Relaxed structures from a DFT study of Rh on Zn's site in ZnO (P63mc)

They can include metastable forms and reference structures, such as a clean host or a free molecule. Learned potentials proposed many of the starting structures, and made any amorphous part.

A periodic cell (O150RhZn149, charge +2, net moment 1 μB), relaxed in r2SCAN:
300
Lattice="16.1778 0 0 -8.0889 14.0103 0 0 0 15.6339" pbc="T T T"
Zn 0.003 1.876 0
Zn -1.615 4.679 0
Zn 11.324 4.679 -0.001
Zn -0.002 7.471 -0.001
Zn 9.714 7.469 -0.001
Zn -4.845 10.273 0
Zn -1.62 10.274 -0.001
Zn -6.463 13.076 0
O -0.007 1.864 1.984
O 3.229 1.865 1.977
O 6.464 1.868 1.976
O 9.699 1.873 1.976
O 12.943 1.869 1.978
O -1.615 4.673 1.979
O 1.616 4.665 1.976
O 4.849 4.665 1.976
O 8.083 4.668 1.974
O 11.325 4.673 1.978
O -3.231 7.475 1.973
O 0.005 7.476 1.979
O 3.236 7.467 1.98
O 6.471 7.464 1.976
O 9.709 7.472 1.978
O -4.85 10.276 1.979
O -1.613 10.277 1.979
O 1.625 10.279 1.981
O 4.854 10.251 2.008
O 8.09 10.275 1.978
O -6.479 13.074 1.984
O -3.241 13.078 1.976
O -0.005 13.08 1.98
O 3.215 13.09 2.008
O 6.478 13.081 2.013
Zn 4.843 12.137 2.204
Zn 1.618 0.935 2.602
Zn 4.848 0.935 2.6
Zn 8.078 0.941 2.599
Zn 11.316 0.976 2.599
Zn 14.557 0.963 2.614
Zn 0 3.74 2.6
Zn 3.233 3.732 2.6
Zn 6.467 3.735 2.599
Zn 9.704 3.747 2.595
Zn 12.943 3.75 2.598
Zn -1.616 6.543 2.599
Zn 1.613 6.528 2.598
Zn 4.854 6.526 2.599
Zn 8.097 6.531 2.595
Zn 11.331 6.543 2.599
Zn -3.231 9.34 2.599
Zn -0.004 9.339 2.602
Zn 3.209 9.315 2.61
Zn 6.503 9.312 2.599
Zn 9.719 9.335 2.598
Zn -4.851 12.141 2.6
Zn -1.629 12.144 2.598
Zn 1.582 12.133 2.61
Zn 8.112 12.126 2.614
O 1.602 0.925 4.586
O 4.845 0.933 4.58
O 8.088 0.938 4.582
O 14.537 0.917 4.605
O 11.322 0.961 4.584
O -0.008 3.726 4.582
O 3.23 3.731 4.58
O 6.47 3.736 4.578
O 9.711 3.749 4.575
O 12.946 3.742 4.581
O -1.61 6.545 4.579
O 1.614 6.531 4.58
O 4.856 6.537 4.582
O 8.102 6.536 4.575
O 11.335 6.545 4.579
O -3.226 9.344 4.579
O 0.015 9.349 4.587
O 3.233 9.331 4.598
O 6.492 9.325 4.584
O 9.713 9.341 4.581
O -4.866 12.141 4.582
O -1.626 12.144 4.58
O 1.609 12.146 4.598
O 8.062 12.132 4.605
Zn 0 1.873 5.207
Zn 3.229 1.865 5.203
Zn 6.459 1.87 5.203
Zn 9.682 1.899 5.206
Zn 12.935 1.898 5.221
Zn -1.614 4.683 5.204
Zn 1.614 4.661 5.202
Zn 4.849 4.659 5.203
Zn 8.085 4.669 5.199
Zn 11.326 4.682 5.203
Zn 3.229 7.438 5.206
Zn 6.485 7.436 5.206
Zn -3.228 7.477 5.206
Zn 0.003 7.475 5.204
Zn 9.718 7.468 5.203
Zn 4.87 10.138 5.209
Zn -4.841 10.272 5.204
Zn -1.614 10.276 5.204
Zn 1.616 10.274 5.222
Zn 8.111 10.254 5.221
Zn -6.468 13.075 5.207
Zn -3.246 13.078 5.202
Zn -0.034 13.088 5.206
Zn 6.509 13.099 5.208
Zn 3.125 13.16 5.209
O 4.797 12.11 5.421
O -0.023 1.843 7.191
O 3.219 1.859 7.182
O 6.46 1.866 7.181
O 9.686 1.895 7.186
O 12.941 1.886 7.202
O -1.604 4.68 7.183
O 1.615 4.662 7.182
O 4.846 4.662 7.181
O 8.08 4.665 7.178
O 11.325 4.677 7.184
O 6.484 7.441 7.185
O -3.221 7.481 7.184
O 0.024 7.489 7.184
O 3.249 7.47 7.188
O 9.712 7.471 7.184
O -4.839 10.282 7.183
O -1.591 10.288 7.184
O 1.677 10.309 7.207
O 8.103 10.266 7.202
O -6.505 13.069 7.191
O -3.245 13.079 7.182
O 0.004 13.09 7.188
O 4.954 10.159 7.289
O 6.435 13.057 7.307
O 3.187 13.222 7.289
Rh 4.774 12.097 7.5
Zn 1.617 0.934 7.825
Zn 4.843 0.938 7.815
Zn 8.071 0.954 7.825
Zn 0.003 3.735 7.816
Zn 3.233 3.727 7.815
Zn 6.464 3.733 7.814
Zn 9.699 3.771 7.822
Zn 12.952 3.784 7.823
Zn 1.618 6.522 7.817
Zn 4.861 6.513 7.825
Zn 8.114 6.515 7.822
Zn 11.341 6.549 7.813
Zn -1.6 6.554 7.811
Zn -3.214 9.349 7.811
Zn 0.016 9.35 7.815
Zn 9.752 9.326 7.823
Zn -4.853 12.146 7.816
Zn -1.632 12.152 7.817
Zn 14.543 1.013 7.881
Zn 11.3 1.106 7.906
Zn 6.607 9.234 7.906
Zn 3.203 9.278 7.879
Zn 1.547 12.147 7.879
Zn 8.148 12.09 7.881
O 4.816 12.121 9.569
O 1.606 0.928 9.795
O 4.847 0.933 9.79
O 8.089 0.939 9.796
O 14.542 0.926 9.827
O 11.326 0.959 9.848
O -0.004 3.724 9.79
O 3.231 3.732 9.79
O 6.471 3.737 9.79
O 9.71 3.741 9.795
O 12.947 3.744 9.794
O -1.608 6.544 9.786
O 1.623 6.536 9.79
O 4.857 6.536 9.796
O 8.094 6.539 9.795
O 11.332 6.543 9.788
O -3.226 9.347 9.786
O 0.013 9.349 9.787
O 3.238 9.337 9.825
O 6.492 9.33 9.848
O 9.715 9.341 9.794
O -4.866 12.145 9.79
O -1.617 12.149 9.79
O 1.616 12.147 9.825
O 8.072 12.132 9.827
Zn 0.003 1.867 10.443
Zn 3.23 1.866 10.424
Zn 6.46 1.87 10.423
Zn -1.61 4.682 10.425
Zn 1.614 4.665 10.422
Zn 4.849 4.66 10.423
Zn 8.085 4.669 10.428
Zn 11.326 4.681 10.427
Zn -3.227 7.478 10.417
Zn 0.006 7.477 10.421
Zn 3.238 7.45 10.444
Zn 9.716 7.469 10.427
Zn -4.84 10.276 10.425
Zn -1.611 10.278 10.421
Zn 4.864 10.279 10.401
Zn -6.471 13.08 10.443
Zn -3.242 13.077 10.422
Zn -0.018 13.09 10.444
Zn 3.245 13.084 10.401
Zn 6.428 13.052 10.387
Zn 9.681 1.887 10.455
Zn 12.945 1.902 10.469
Zn 6.475 7.441 10.455
Zn 1.613 10.272 10.453
Zn 8.119 10.261 10.469
O -0.005 1.862 12.411
O 3.229 1.865 12.398
O 6.466 1.868 12.398
O 9.7 1.869 12.421
O 12.943 1.874 12.431
O -1.616 4.673 12.398
O 1.614 4.668 12.397
O 4.85 4.666 12.398
O 8.087 4.67 12.401
O 11.326 4.672 12.401
O -3.231 7.476 12.393
O 0.005 7.477 12.396
O 3.239 7.47 12.412
O 6.469 7.467 12.421
O 9.709 7.473 12.4
O -4.851 10.276 12.398
O -1.612 10.277 12.396
O 1.622 10.277 12.418
O 4.856 10.298 12.38
O 8.094 10.273 12.431
O -6.479 13.076 12.411
O -3.24 13.075 12.397
O -0.001 13.081 12.412
O 3.257 13.067 12.38
O 6.439 13.058 12.37
Zn 1.62 0.936 13.039
Zn 4.848 0.933 13.026
Zn 8.076 0.94 13.04
Zn 11.319 0.934 13.022
Zn 14.559 0.923 13.02
Zn -0.002 3.737 13.031
Zn 3.232 3.733 13.026
Zn 6.468 3.735 13.027
Zn 9.708 3.746 13.034
Zn 12.945 3.753 13.04
Zn -1.614 6.543 13.024
Zn 1.613 6.534 13.03
Zn 4.851 6.525 13.04
Zn 8.098 6.535 13.034
Zn 11.332 6.543 13.025
Zn -3.23 9.342 13.024
Zn -0.004 9.339 13.035
Zn 3.241 9.338 13.02
Zn 6.468 9.337 13.022
Zn 9.722 9.335 13.04
Zn -4.854 12.141 13.031
Zn -1.625 12.142 13.03
Zn 1.618 12.149 13.02
Zn 8.078 12.148 13.02
Zn 4.847 12.139 13.083
O 1.612 0.931 15.015
O 4.849 0.933 15.003
O 8.085 0.935 15.015
O 11.321 0.942 15.007
O 14.558 0.935 15.005
O -0.003 3.736 15.008
O 3.232 3.733 15.003
O 6.469 3.735 15.004
O 9.708 3.743 15.009
O 12.944 3.743 15.015
O -1.616 6.541 15.002
O 1.613 6.535 15.007
O 4.851 6.535 15.015
O 8.095 6.537 15.009
O 11.329 6.542 15.002
O -3.232 9.342 15.002
O 0 9.341 15.011
O 3.231 9.334 15.005
O 6.475 9.335 15.007
O 9.712 9.339 15.015
O -4.856 12.141 15.008
O -1.623 12.141 15.007
O 1.61 12.142 15.005
O 8.088 12.141 15.005
O 4.849 12.14 15.089
Zn 3.235 1.868 15.631
Zn 6.462 1.87 15.632
Zn 9.695 1.882 15.628
Zn 12.942 1.88 15.625
Zn 1.617 4.667 15.63
Zn 4.85 4.662 15.632
Zn 8.084 4.668 15.63
Zn -3.232 7.475 15.628
Zn 3.229 7.458 15.631
Zn 6.476 7.456 15.628
Zn 4.853 10.219 15.612
Zn 1.611 10.271 15.629
Zn 8.099 10.269 15.625
Zn -3.239 13.078 15.63
Zn -0.016 13.079 15.632
Zn 3.187 13.104 15.612
Zn 6.511 13.1 15.618

A periodic cell (O150RhZn149, charge +1, net moment 2 μB), relaxed in r2SCAN:
300
Lattice="16.1778 0 0 -8.0889 14.0103 0 0 0 15.6339" pbc="T T T"
Zn 3.238 1.87 0
Zn 6.467 1.87 0
Zn -1.618 4.675 0.001
Zn 4.853 4.666 0
Zn 11.323 4.675 0.001
Zn -3.236 7.472 0
Zn -0.004 7.47 0.001
Zn 9.71 7.47 0.001
Zn -4.85 10.273 0.001
Zn -1.623 10.273 0.001
O 0.002 1.868 1.974
O 3.235 1.868 1.978
O 6.47 1.868 1.978
O 9.704 1.868 1.974
O 12.942 1.866 1.97
O -1.618 4.67 1.979
O 1.62 4.669 1.975
O 4.853 4.67 1.978
O 8.086 4.669 1.975
O 11.324 4.67 1.979
O -3.236 7.472 1.977
O 0 7.473 1.979
O 3.236 7.47 1.974
O 6.469 7.47 1.974
O 9.705 7.473 1.979
O -4.855 10.275 1.979
O -1.618 10.275 1.979
O 1.619 10.276 1.97
O 4.853 10.26 1.997
O 8.086 10.276 1.97
O -6.47 13.078 1.974
O -3.236 13.079 1.975
O -0.002 13.078 1.974
O 3.222 13.084 1.997
O 6.483 13.084 1.997
Zn 4.853 12.142 2.243
Zn 1.621 0.937 2.603
Zn 4.853 0.936 2.604
Zn 8.084 0.937 2.603
Zn 11.32 0.965 2.608
Zn 14.563 0.965 2.608
Zn 0.002 3.741 2.6
Zn 3.236 3.736 2.604
Zn 6.469 3.736 2.604
Zn 9.703 3.741 2.6
Zn 12.942 3.741 2.603
Zn -1.62 6.539 2.604
Zn 1.615 6.533 2.6
Zn 4.853 6.533 2.603
Zn 8.091 6.533 2.6
Zn 11.325 6.539 2.604
Zn -3.236 9.339 2.604
Zn -0.005 9.338 2.603
Zn 3.21 9.322 2.608
Zn 6.495 9.322 2.608
Zn 9.71 9.338 2.603
Zn -4.848 12.143 2.6
Zn -1.624 12.143 2.6
Zn 1.589 12.131 2.608
Zn 8.117 12.131 2.608
O 1.614 0.932 4.583
O 4.853 0.934 4.581
O 8.092 0.932 4.583
O 11.325 0.944 4.584
O 14.558 0.944 4.583
O -0.002 3.74 4.577
O 3.235 3.736 4.581
O 6.471 3.736 4.581
O 9.707 3.74 4.577
O 12.942 3.733 4.583
O -1.619 6.539 4.582
O 1.613 6.537 4.577
O 4.853 6.542 4.583
O 8.093 6.537 4.577
O 11.325 6.539 4.582
O -3.236 9.339 4.582
O 0.002 9.342 4.583
O 3.226 9.336 4.584
O 6.48 9.336 4.583
O 9.703 9.342 4.583
O -4.851 12.139 4.577
O -1.621 12.139 4.577
O 1.609 12.136 4.584
O 8.096 12.136 4.583
Zn 0.011 1.884 5.214
Zn 3.237 1.869 5.208
Zn 6.469 1.869 5.208
Zn 9.694 1.884 5.214
Zn 12.942 1.878 5.225
Zn -1.619 4.674 5.208
Zn 1.618 4.67 5.206
Zn 4.853 4.668 5.208
Zn 8.088 4.67 5.206
Zn 11.324 4.674 5.208
Zn -3.236 7.472 5.209
Zn -0.004 7.471 5.208
Zn 3.227 7.454 5.214
Zn 6.479 7.454 5.214
Zn 9.709 7.471 5.208
Zn 4.853 10.165 5.243
Zn -4.851 10.273 5.208
Zn -1.621 10.273 5.208
Zn 1.609 10.27 5.225
Zn 8.097 10.27 5.225
Zn -6.452 13.079 5.214
Zn -3.236 13.077 5.206
Zn -0.021 13.079 5.214
Zn 3.141 13.131 5.243
Zn 6.565 13.131 5.243
O 4.853 12.142 5.398
O 0.015 1.889 7.189
O 3.237 1.869 7.185
O 6.469 1.869 7.185
O 9.691 1.889 7.189
O 12.942 1.871 7.203
O -1.617 4.672 7.186
O 1.621 4.668 7.183
O 4.853 4.668 7.185
O 8.085 4.668 7.183
O 11.322 4.672 7.186
O 3.224 7.449 7.189
O 6.481 7.449 7.189
O -3.236 7.472 7.186
O -0.001 7.47 7.186
O 9.707 7.47 7.186
O -4.852 10.275 7.186
O -1.62 10.275 7.186
O 1.614 10.273 7.203
O 8.091 10.273 7.203
O -6.446 13.079 7.189
O -3.236 13.081 7.183
O -0.026 13.079 7.189
O 4.853 10.099 7.258
O 3.083 13.164 7.258
O 6.622 13.164 7.258
Rh 4.853 12.142 7.505
Zn 1.624 0.938 7.819
Zn 4.853 0.937 7.815
Zn 8.081 0.938 7.819
Zn 3.237 3.735 7.815
Zn 6.468 3.735 7.815
Zn 0.005 3.754 7.823
Zn 9.7 3.754 7.823
Zn 12.942 3.756 7.821
Zn -1.621 6.54 7.816
Zn 1.604 6.524 7.823
Zn 4.853 6.53 7.819
Zn 8.101 6.524 7.823
Zn 11.327 6.54 7.816
Zn -3.236 9.337 7.816
Zn -0.018 9.331 7.821
Zn 9.723 9.331 7.821
Zn -4.835 12.139 7.823
Zn -1.637 12.139 7.823
Zn 11.304 1.017 7.87
Zn 14.579 1.017 7.87
Zn 3.173 9.282 7.871
Zn 6.532 9.282 7.871
Zn 1.536 12.118 7.87
Zn 8.17 12.118 7.87
O 4.853 12.142 9.592
O 1.617 0.934 9.796
O 4.853 0.933 9.792
O 8.089 0.934 9.796
O 11.326 0.947 9.832
O 14.557 0.947 9.832
O -0.001 3.737 9.799
O 3.234 3.737 9.792
O 6.471 3.737 9.792
O 9.706 3.737 9.799
O 12.942 3.742 9.796
O -1.619 6.539 9.792
O 1.616 6.538 9.799
O 4.853 6.539 9.796
O 8.089 6.538 9.799
O 11.324 6.539 9.792
O -3.236 9.34 9.792
O -0.006 9.337 9.796
O 3.222 9.336 9.832
O 6.483 9.336 9.832
O 9.711 9.337 9.796
O -4.853 12.142 9.799
O -1.619 12.142 9.799
O 1.607 12.134 9.832
O 8.098 12.134 9.832
Zn 0.013 1.875 10.439
Zn 3.238 1.87 10.421
Zn 6.467 1.87 10.421
Zn 9.693 1.875 10.439
Zn -1.617 4.675 10.426
Zn 1.619 4.669 10.427
Zn 4.853 4.667 10.421
Zn 8.086 4.669 10.427
Zn 11.322 4.675 10.426
Zn -3.236 7.472 10.422
Zn -0.004 7.469 10.426
Zn 3.236 7.457 10.439
Zn 6.47 7.457 10.439
Zn 9.709 7.469 10.426
Zn -4.849 10.273 10.426
Zn -1.623 10.273 10.426
Zn 4.853 10.296 10.372
Zn -6.459 13.084 10.439
Zn -3.236 13.079 10.427
Zn -0.013 13.085 10.439
Zn 3.253 13.066 10.372
Zn 6.452 13.066 10.372
Zn 12.942 1.889 10.451
Zn 1.599 10.264 10.451
Zn 8.106 10.264 10.451
O 0.003 1.868 12.412
O 3.236 1.869 12.398
O 6.469 1.869 12.398
O 9.702 1.868 12.412
O 12.942 1.873 12.422
O -1.618 4.671 12.402
O 1.617 4.67 12.403
O 4.853 4.669 12.398
O 8.088 4.67 12.403
O 11.324 4.671 12.402
O -3.236 7.472 12.399
O -0.001 7.472 12.402
O 3.237 7.469 12.412
O 6.468 7.469 12.413
O 9.707 7.472 12.402
O -4.853 10.274 12.402
O -1.619 10.274 12.402
O 1.613 10.272 12.422
O 4.853 10.297 12.367
O 8.092 10.272 12.422
O -6.47 13.08 12.412
O -3.236 13.077 12.403
O -0.002 13.08 12.412
O 3.255 13.065 12.367
O 6.45 13.065 12.367
Zn 1.625 0.939 13.035
Zn 4.853 0.935 13.027
Zn 8.081 0.939 13.035
Zn 11.321 0.927 13.009
Zn 14.562 0.927 13.009
Zn -0.001 3.74 13.031
Zn 3.236 3.736 13.027
Zn 6.47 3.736 13.027
Zn 9.707 3.74 13.031
Zn 12.942 3.745 13.036
Zn -1.62 6.539 13.029
Zn 1.614 6.537 13.031
Zn 4.853 6.529 13.035
Zn 8.092 6.537 13.031
Zn 11.325 6.539 13.029
Zn -3.236 9.338 13.029
Zn -0.009 9.336 13.036
Zn 3.243 9.342 13.009
Zn 6.463 9.342 13.009
Zn 9.714 9.336 13.036
Zn -4.851 12.14 13.031
Zn -1.621 12.14 13.031
Zn 1.622 12.149 13.009
Zn 8.083 12.149 13.009
Zn 4.853 12.142 13.055
O 1.618 0.935 15.011
O 4.853 0.935 15.005
O 8.087 0.935 15.011
O 11.322 0.937 14.997
O 14.561 0.937 14.997
O -0.002 3.74 15.008
O 3.235 3.736 15.005
O 6.47 3.736 15.005
O 9.707 3.74 15.008
O 12.942 3.74 15.012
O -1.62 6.539 15.006
O 1.613 6.538 15.008
O 4.853 6.537 15.011
O 8.092 6.538 15.008
O 11.325 6.539 15.006
O -3.236 9.339 15.006
O -0.004 9.338 15.012
O 3.233 9.337 14.997
O 6.472 9.337 14.997
O 9.709 9.338 15.012
O -4.852 12.139 15.008
O -1.621 12.139 15.008
O 1.613 12.143 14.997
O 8.092 12.143 14.997
O 4.853 12.142 15.063
Zn 0.005 1.876 15.627
Zn 9.7 1.876 15.627
Zn 12.942 1.875 15.62
Zn 1.619 4.669 15.631
Zn 8.086 4.669 15.631
Zn 3.231 7.463 15.627
Zn 6.475 7.463 15.627
Zn 4.853 10.231 15.607
Zn 1.612 10.271 15.62
Zn 8.094 10.271 15.62
Zn -6.462 13.077 15.627
Zn -3.236 13.079 15.631
Zn -0.01 13.077 15.627
Zn 3.198 13.098 15.607
Zn 6.508 13.098 15.607

A periodic cell (O150RhZn149, net moment 3 μB), relaxed in r2SCAN:
300
Lattice="16.1778 0 0 -8.0889 14.0103 0 0 0 15.6339" pbc="T T T"
Zn -0.003 1.867 -0.001
Zn 3.226 1.877 0.001
Zn 9.715 1.877 0.001
Zn 12.944 1.867 -0.001
Zn -1.618 4.665 -0.001
Zn 1.62 4.658 0.001
Zn 11.321 4.658 0.001
Zn -3.251 7.437 0.004
Zn 0.014 7.437 0.004
Zn -4.892 10.279 0.004
Zn 1.655 10.279 0.004
Zn 4.865 10.278 0.001
Zn 8.076 10.278 0.001
Zn -6.477 13.079 -0.001
Zn -3.259 13.106 0.004
Zn 0.022 13.106 0.004
Zn 3.24 13.079 -0.001
Zn 6.47 13.079 -0.001
O -0.002 1.868 1.977
O 3.232 1.869 1.979
O 6.47 1.868 1.975
O 9.709 1.869 1.979
O 12.942 1.868 1.977
O -1.619 4.671 1.978
O 1.617 4.667 1.979
O 4.852 4.67 1.976
O 8.089 4.67 1.976
O 11.324 4.667 1.979
O -3.239 7.468 1.98
O 0.002 7.468 1.98
O 3.235 7.472 1.975
O 6.47 7.473 1.976
O 9.706 7.472 1.975
O -4.859 10.274 1.98
O 1.622 10.274 1.98
O 4.855 10.276 1.979
O 8.086 10.276 1.979
O -6.471 13.076 1.978
O -3.238 13.08 1.98
O 0.001 13.08 1.98
O 3.234 13.076 1.978
O 6.47 13.077 1.977
O -1.618 10.274 2.137
Zn 1.616 0.934 2.605
Zn 4.851 0.94 2.606
Zn 8.09 0.94 2.607
Zn 11.325 0.934 2.605
Zn 14.559 0.934 2.606
Zn -0.002 3.735 2.605
Zn 3.236 3.737 2.606
Zn 6.47 3.737 2.602
Zn 9.705 3.737 2.606
Zn 12.943 3.735 2.605
Zn -1.619 6.539 2.609
Zn 1.622 6.534 2.607
Zn 4.853 6.538 2.602
Zn 8.088 6.538 2.602
Zn 11.319 6.534 2.607
Zn -3.259 9.327 2.631
Zn 0.022 9.327 2.631
Zn 3.241 9.338 2.607
Zn 6.47 9.339 2.606
Zn 9.7 9.338 2.607
Zn -4.854 12.142 2.609
Zn 1.617 12.142 2.609
Zn 4.853 12.144 2.605
Zn 8.088 12.144 2.605
Zn -1.618 12.169 2.631
O 1.616 0.935 4.583
O 4.851 0.937 4.584
O 8.09 0.937 4.584
O 11.325 0.935 4.583
O 14.559 0.934 4.584
O -0.001 3.735 4.583
O 3.236 3.737 4.584
O 6.47 3.737 4.58
O 9.705 3.737 4.584
O 12.941 3.735 4.583
O -1.618 6.537 4.587
O 1.618 6.536 4.584
O 4.853 6.538 4.58
O 8.088 6.538 4.58
O 11.322 6.536 4.584
O -3.248 9.334 4.609
O 0.011 9.334 4.609
O 3.238 9.34 4.584
O 6.47 9.339 4.584
O 9.703 9.34 4.584
O -4.855 12.143 4.587
O 1.618 12.143 4.587
O 4.854 12.143 4.583
O 8.087 12.143 4.583
O -1.618 12.155 4.609
Zn -0.001 1.868 5.211
Zn 3.233 1.869 5.21
Zn 6.47 1.87 5.209
Zn 9.708 1.869 5.21
Zn 12.942 1.868 5.211
Zn -1.618 4.667 5.21
Zn 1.617 4.668 5.21
Zn 4.854 4.671 5.209
Zn 8.087 4.671 5.209
Zn 11.324 4.668 5.21
Zn -3.238 7.465 5.22
Zn 0.001 7.465 5.22
Zn 3.236 7.471 5.209
Zn 6.47 7.471 5.209
Zn 9.705 7.471 5.209
Zn -4.861 10.276 5.22
Zn -1.618 10.274 5.2
Zn 1.624 10.276 5.22
Zn 4.855 10.275 5.21
Zn 8.086 10.275 5.21
Zn -6.474 13.078 5.21
Zn -3.242 13.082 5.22
Zn 0.005 13.082 5.22
Zn 3.237 13.078 5.21
Zn 6.47 13.077 5.211
O -0.001 1.868 7.189
O 3.233 1.869 7.188
O 6.47 1.87 7.186
O 9.708 1.869 7.188
O 12.942 1.868 7.189
O -1.619 4.666 7.187
O 1.617 4.668 7.188
O 4.853 4.67 7.187
O 8.088 4.67 7.187
O 11.324 4.668 7.188
O -3.238 7.469 7.197
O 0.001 7.469 7.197
O 3.237 7.471 7.186
O 6.47 7.472 7.187
O 9.704 7.471 7.186
O -4.857 10.275 7.197
O -1.618 10.274 7.187
O 1.621 10.275 7.197
O 4.854 10.275 7.188
O 8.087 10.275 7.188
O -6.475 13.078 7.187
O -3.238 13.079 7.197
O 0.001 13.079 7.197
O 3.238 13.078 7.187
O 6.47 13.077 7.189
Zn 1.616 0.935 7.816
Zn 4.853 0.939 7.815
Zn 8.088 0.939 7.815
Zn 11.324 0.935 7.816
Zn 14.559 0.934 7.817
Zn -0.001 3.735 7.816
Zn 3.235 3.736 7.815
Zn 6.47 3.737 7.816
Zn 9.705 3.737 7.815
Zn 12.941 3.735 7.816
Zn -1.618 6.533 7.814
Zn 1.621 6.536 7.815
Zn 4.854 6.538 7.816
Zn 8.087 6.538 7.816
Zn 11.319 6.536 7.815
Zn -3.235 9.341 7.813
Zn -0.002 9.341 7.813
Zn 3.239 9.338 7.815
Zn 6.47 9.34 7.815
Zn 9.702 9.338 7.815
Zn -4.858 12.145 7.814
Zn -1.618 12.141 7.813
Zn 1.622 12.145 7.814
Zn 4.853 12.143 7.816
Zn 8.087 12.143 7.816
O 1.616 0.934 9.794
O 4.853 0.94 9.791
O 8.088 0.94 9.791
O 11.324 0.934 9.794
O 14.559 0.934 9.795
O -0.001 3.735 9.794
O 3.236 3.737 9.792
O 6.47 3.737 9.793
O 9.705 3.737 9.792
O 12.941 3.735 9.794
O -1.618 6.532 9.79
O 1.622 6.535 9.791
O 4.854 6.538 9.793
O 8.087 6.538 9.793
O 11.319 6.535 9.791
O -3.236 9.34 9.795
O -0.001 9.34 9.795
O 3.24 9.337 9.791
O 6.47 9.339 9.792
O 9.701 9.337 9.791
O -4.859 12.145 9.79
O -1.618 12.142 9.795
O 1.622 12.145 9.79
O 4.853 12.143 9.794
O 8.087 12.143 9.794
Zn -0.001 1.868 10.422
Zn 3.234 1.869 10.42
Zn 6.47 1.87 10.422
Zn 9.707 1.869 10.42
Zn 12.942 1.868 10.422
Zn -1.618 4.667 10.423
Zn 1.618 4.669 10.42
Zn 4.853 4.67 10.421
Zn 8.088 4.67 10.421
Zn 11.323 4.669 10.42
Zn -3.237 7.466 10.408
Zn 0 7.466 10.408
Zn 3.237 7.471 10.422
Zn 6.47 7.472 10.421
Zn 9.704 7.471 10.422
Zn -4.86 10.276 10.408
Zn -1.618 10.274 10.42
Zn 1.623 10.276 10.408
Zn 4.854 10.275 10.42
Zn 8.087 10.275 10.42
Zn -6.474 13.078 10.423
Zn -3.241 13.08 10.408
Zn 0.004 13.08 10.408
Zn 3.237 13.078 10.423
Zn 6.47 13.077 10.422
O -0.001 1.868 12.4
O 3.232 1.87 12.397
O 6.47 1.868 12.4
O 9.709 1.87 12.397
O 12.942 1.868 12.4
O -1.619 4.667 12.401
O 1.617 4.667 12.397
O 4.853 4.67 12.398
O 8.088 4.67 12.398
O 11.324 4.667 12.397
O -3.236 7.458 12.383
O -0.001 7.458 12.383
O 3.235 7.472 12.4
O 6.47 7.472 12.398
O 9.706 7.472 12.4
O -4.866 10.281 12.383
O -1.618 10.274 12.409
O 1.629 10.281 12.383
O 4.855 10.276 12.397
O 8.085 10.276 12.397
O -6.475 13.078 12.401
O -3.248 13.083 12.383
O 0.011 13.083 12.383
O 3.238 13.078 12.401
O 6.47 13.077 12.4
Zn 1.617 0.935 13.027
Zn 4.85 0.936 13.025
Zn 8.09 0.936 13.025
Zn 11.324 0.935 13.027
Zn 14.559 0.934 13.025
Zn 0 3.735 13.027
Zn 3.236 3.737 13.025
Zn 6.47 3.736 13.026
Zn 9.705 3.737 13.025
Zn 12.94 3.735 13.027
Zn -1.619 6.537 13.023
Zn 1.618 6.535 13.025
Zn 4.853 6.538 13.026
Zn 8.088 6.538 13.027
Zn 11.323 6.535 13.025
Zn -3.254 9.33 12.99
Zn 0.017 9.33 12.99
Zn 3.238 9.341 13.025
Zn 6.47 9.339 13.025
Zn 9.703 9.341 13.025
Zn -4.855 12.143 13.023
Zn 1.618 12.143 13.023
Zn 4.854 12.142 13.027
Zn 8.087 12.142 13.027
Zn -1.618 12.163 12.99
O 1.614 0.935 15.006
O 11.327 0.935 15.006
O 14.559 0.934 15.004
O 4.842 0.958 15.002
O 8.099 0.958 15.002
O -0.001 3.733 15.006
O 3.237 3.737 15.002
O 6.47 3.739 15.004
O 9.704 3.737 15.002
O 12.942 3.733 15.006
O -1.619 6.534 15.005
O 1.633 6.517 15.002
O 4.855 6.537 15.004
O 8.086 6.537 15.004
O 11.308 6.517 15.002
O -3.369 9.263 14.951
O 0.132 9.263 14.951
O 3.261 9.338 15.002
O 6.47 9.338 15.002
O 9.68 9.338 15.002
O -4.857 12.144 15.005
O 1.62 12.144 15.005
O 4.855 12.144 15.006
O 8.086 12.144 15.006
O -1.618 12.296 14.951
Zn 6.47 1.871 15.629
Zn 4.853 4.671 15.631
Zn 8.087 4.671 15.631
Zn 3.237 7.471 15.629
Zn 6.47 7.471 15.631
Zn 9.704 7.471 15.629
Rh -1.619 10.274 15.62
